DFT results

Formula & Symmetry & System & Theory & Remark & Result \\
\hline
SnMg$_{2}$SiN$_{4}$ & I-4 & under biaxial strain of +3% in the (001) plane & PET-OMAD-S+D3(BJ) (machine-learned potential) & - & mean atomic volume 12.1 Å^3/atom \\
As$_{2}$OTe$_{2}$ & P4/nmm & pressurized to 2 GPa & PBE+D3(BJ) & - & lattice parameter a 3.845 Å; c lattice constant 14.35 Å; ρ 6.592 g/cm^3; mean nearest-neighbor separation 2.475 Å; shortest center-to-vertex distance in the O coordination polyhedron 2.205 Å; maximum distance from O to its first-shell neighbors 2.205 Å \\
NiAs-type MgTe & P63/mmc & +2% biaxial strain in the (10-10) plane, other dimensions held & GGA-PBEsol & without LO-TO splitting & highest-frequency Γ mode without LO–TO splitting 292 1/cm \\
iron nickel silicide (FeNiSi$_{2}$) & Pmn2$_{1}$ & under biaxial strain of -4.5% in the (001) plane & GGA-PBEsol & - & lattice parameter a 2.797 Å; lattice constant b 5.059 Å; c lattice constant 6.226 Å; ρ 6.434 g/cm^3; mean nearest-neighbor separation 2.237 Å; shortest center-to-vertex distance in the Si coordination polyhedron 2.223 Å \\